formula; space group; case; method; remark; result
Ni3Pt2Y; P6/mmm; substitutional lutetium on the yttrium site (Lu_Y), 1/6 substitution; PBEsol; -; "lattice constant a 5.005 Å; lattice constant c 4.133 Å; mean distance from the doped site to its 18 nearest neighbours 3.118 Å; change in volume per atom -0.284 %"
Al5CuPtCo; P4mm; (110) surface plane, 6.0 Å thick; r²SCAN+rVV10; doubtful: it includes the strain energy of another functional's geometry; surface energy 1.69 J/m²
AgAuK2O4; Amm2; (010) surface plane, 8.6 Å thick; r2SCAN; -; ionization potential 3.94 eV
MgSnAt4; C2/m; sheet, 2 layers; MGGAC; -; ionization potential 5.43 eV
Co2Fe7; P-3m1; -; optPBE-vdW; doubtful: it includes the strain energy of another functional's geometry; energy of formation -0.01 eV per atom
ScLa3O6; R3; -; HSE06; -; volume 15.7 Å³ per atom
Zr2Hf4CN5; C2/m; neutral nitrogen-site vacancy (V_N) (site 3 of 3), relative to the pure elements, supercell of 36 atoms; HSE06; doubtful: it includes the strain energy of another functional's geometry; defect formation energy 3.22 eV
Sr2Ca2SbBiO; I4mm; (100) surface plane, 9.5 Å thick; HSE06; -; calculated smallest direct gap 0.427 eV